Computed values

a-Ge<sub>15</sub>In<sub>7</sub>Se<sub>78</sub>
functional: r2SCAN meta-GGA
remark: a learned potential made the glass
DC dielectric constant: 10.4

amorphous Ca50Si50 oxynitride with 47% N
functional: r2SCAN meta-GGA
remark: a learned potential made the glass
DC dielectric constant: 10.6